[r2SCAN+U] cubic Ac4 Al3 O12 V1 (Im-3m): net magnetization = 0.10 Bohr magnetons per atom